Computed values

We ran PBE0 on K₂Pt in No. 225 and found that its theoretical smallest direct gap is 2.861 eV.
We ran HSE06 on SnS₂ in No. 4 and found that its mean distance from Sn to its 4 nearest neighbours is 2.408 Å.
When GaGeSb₂ in No. 166 is calculated with HSE06, the bulk modulus is 66 GPa.
When ZnCd₃SSe₂Te in No. 1 is calculated with PET-OMat-S (machine-learned potential), the volume is 29 Å³/atom.